Crystal	Symmetry	System	Functional	Remark	Result
Na$_2$Cu$_2$CrTe$_4$	C2/m	(010)-oriented surface, d$_{slab}$ = 4.0 Å	hybrid DFT (HSE06)	-	computed band gap 0.0 eV
Ca$_2$Ni$_3$O$_8$	C2/m	(110)-oriented surface, d$_{slab}$ = 15.0 Å	DFT (r2SCAN)	-	surface energy 1.2 J/m2
Cs3H2F	Immm	-	DFT (PBEsol)	-	volume 29 Å³/atom
scandium(III) selenide	P2$_1$/m	(100)-oriented surface, d$_{slab}$ = 13.0 Å	revTPSS	doubtful: it includes the strain energy of another functional's geometry	surface energy 0.7 J/m2
Y$_2$PdAs$_2$	P6$_3$mc	(10$\bar{1}$0)-oriented surface, d$_{slab}$ = 7.4 Å	hybrid DFT (HSE06)	doubtful: it includes the strain energy of another functional's geometry	surface energy 1.6 J/m2
TaPd	P4/nmm	(110) surface, 11.6 Å film	DFT (LDA)	-	computed band gap 0.0 eV
TiGeO4	I-4m2	(100) surface, 9.3 Å film	DFT (r2SCAN)	-	surface energy 1.1 J/m2
Pb$_2$HgS$_2$I$_2$	C2/m	-	DFT (PBEsol)	-	formation energy -0.6 eV/atom
Ca3Au4Ge2	C2/m	-	r²SCAN+SOC	doubtful: it includes the strain energy of another functional's geometry	formation energy -0.8 eV/atom
Pd$_3$B	Pnma	Pd-site Ag (Ag$_{Pd}$) (13-fold site), site fraction 1/24	DFT (r2SCAN)	-	lattice constant a 5.486 Å; lattice constant b 7.642 Å; lattice constant c 4.878 Å; mean distance from the doped site to its 2 nearest neighbours 2.425 Å; change in volume per atom 0.567 %
CaY3Si8	P-4m2	-	hybrid DFT (HSE06)	-	density of states within about 0.4 eV of the Fermi level 0.307 states/eV per atom
Au$_2$Cu	I4/mmm	Au-site Ag (Ag$_{Au}$), site fraction 1/18	DFT (r2SCAN)	-	lattice constant a 2.915 Å; lattice constant c 10.97 Å; mean distance from the doped site to its 12 nearest neighbours 2.844 Å; change in volume per atom -0.046 %
Y$_4$Ge$_7$	P2$_1$	Ge-site Sb (Sb$_{Ge}$) (site 2 of 7), site fraction 1/28	r²SCAN+D3(BJ)+SOC	doubtful: it includes the strain energy of another functional's geometry	substitution energy 0.3 eV
ordered Sn$_{0.125}$Ge$_{0.6875}$Si$_{0.1875}$	Pm	Ge-site Al (Al$_{Ge}$) (site 1 of 11), 9.09% Al-doped	DFT (LDA)	-	computed gap between filled and empty levels 0.000 eV
Fe$_4$PtNi$_3$	P4/mmm	-	DFT (r2SCAN)	-	density of states within about 0.4 eV of the Fermi level 0.634 states/eV per atom; spin polarisation near the Fermi level -56.19 %; largest spin moment on one atom 3.038 μB
Cd2ZnS3	P63mc	-	hybrid DFT (HSE06)	-	volume 24 Å³/atom
Ti$_2$Ta$_2$Ru$_3$Cu	R3m	-	MACE-MPA-0 (machine-learned potential)	-	elastic constant C44 11.03 GPa; Poisson's ratio (Hill average) 0.438; longitudinal speed of sound in a polycrystal 4.408 km/s; transverse speed of sound in a polycrystal 1.466 km/s; elastic Debye temperature 200.5 K
Cu3Sn	P63/mmc	Mg substituting for Sn, 1 in 6	hybrid DFT (HSE06)	-	density of states within about 0.4 eV of the Fermi level 0.234 states/eV per atom
CdVO$_3$	Pnma	(100)-oriented surface, d$_{slab}$ = 14.3 Å	r²SCAN+D3(BJ)	-	ionization energy 4.0 eV
ordered HfS$_{0.25}$SeTe$_{0.75}$	P1	neutral Se vacancy (V$_{Se}$) (site 2 of 4), vs. pure elements, 24 atoms/cell	r²SCAN+D3(BJ)	-	formation energy 4.3 eV
ordered KMgAs$_{0.5}$Sb$_{0.5}$	P4mm	-	HLE17	-	mean electron effective mass 0.23 m_e
Au$_4$Cu$_4$Ge	I4/mmm	(001)-oriented surface, d$_{slab}$ = 3.8 Å	hybrid DFT (HSE06)	doubtful	density of states within about 0.2 eV of the Fermi level 0.416 states/eV per atom
HfSn$_2$SiO$_8$	I$\bar{4}$m2	Si-site Al (Al$_{Si}$), site fraction 1/4	DFT (r2SCAN)	doubtful	substitution energy 2.6 eV
Hf$_3$CoGe$_2$	Pnma	-	DFT (PBEsol)	-	density of states within about 0.4 eV of the Fermi level 0.643 states/eV per atom